hexagonal Ti2Mo2ZnC3 (P63/mmc) by DFT-r2SCAN -> E_form -0.57 eV per atom
TlYW2O8 (C2/c) by r2SCAN+rVV10 -> E_form -2.63 eV per atom
hexagonal Ho3Cu2Si4 (P-62m) by DFT-r2SCAN -> E_form -0.78 eV per atom
tetragonal CsV14S4 (P4/mmm) by DFT-r2SCAN -> E_form -0.53 eV per atom
triclinic K8Sr8BiV7O32 (P1) by DFT-r2SCAN -> E_form -2.73 eV per atom
rhombohedral PdTe3 (R-3m) by DFT-r2SCAN -> E_form -0.14 eV per atom
monoclinic Pd2ZnSi (P21/m) by DFT-r2SCAN -> E_form -0.46 eV per atom
cubic Bi12NbO20 (I23) by r2SCAN+rVV10 -> E_form -1.49 eV per atom
NbNiTe2 (Pmna) by r2SCAN+rVV10 -> E_form -0.49 eV per atom
orthorhombic TiSiS (Pnma) by DFT-r2SCAN -> E_form -0.83 eV per atom
rhombohedral Cs2Ba3Ag3Au15 (R3m) by r2SCAN+rVV10 -> E_form -0.34 eV per atom
monoclinic Pd5Bi2 (C2/m) by DFT-r2SCAN -> E_form -0.26 eV per atom
γ′-TiCo3 by DFT-r2SCAN -> E_form -0.16 eV per atom
monoclinic Cd15Zn16AlPTe31 (Cm) by HSEsol -> E_form -0.54 eV per atom
hexagonal ZrCl2 (P63/mmc) by HSE06+D3 -> E_form -1.94 eV per atom; vs lab value: ZrCl2 (phase not stated): formation enthalpy -502 kJ/mol (298.15 K)
trigonal Ti3Sn2B4 (P-3m1) by DFT-r2SCAN -> E_form -0.73 eV per atom
orthorhombic CaPr2Sc2O7 (Cmc21) by r2SCAN+rVV10 -> E_form -3.68 eV per atom
rhombohedral K3Pd8Hg (R3m) by BEEF-vdW -> E_form -0.07 eV per atom
rhombohedral Ti3NbC2N2 (R-3m) by DFT-PBEsol -> E_form -1.35 eV per atom
VP2O7 (P-1) by DFT-r2SCAN -> E_form -2.43 eV per atom
monoclinic Y4In2Se7 (C2/m) by r2SCAN+rVV10 -> E_form -1.77 eV per atom
Tl2La4O4Te3 (I4/mmm) by DFT-r2SCAN -> E_form -2.60 eV per atom
Tb2Ir3Si (P63/mmc) by DFT-r2SCAN -> E_form -1.03 eV per atom
ZrCoBi (F-43m) by DFT-r2SCAN -> E_form -0.42 eV per atom
hexagonal NdGeC6 (P6/mmm) by r2SCAN+D4 -> E_form -0.17 eV per atom
monoclinic HfTaO3N (P21) by DFT-r2SCAN -> E_form -2.94 eV per atom
monoclinic Ca8PbCu7F32 (P2) by r2SCAN+U -> E_form -3.11 eV per atom
TlLaO3 (P3m1) by DFT-r2SCAN -> E_form -2.15 eV per atom
Rh6InAl4Sn (P4/mmm) by DFT-r2SCAN -> E_form -0.90 eV per atom
orthorhombic B2ONF (Cmcm) by r2SCAN+rVV10 -> E_form -2.17 eV per atom
Hf3Co4Si4 (Immm) by DFT-r2SCAN -> E_form -0.74 eV per atom
monoclinic GaAlO3 (C2/m) by DFT-r2SCAN -> E_form -2.69 eV per atom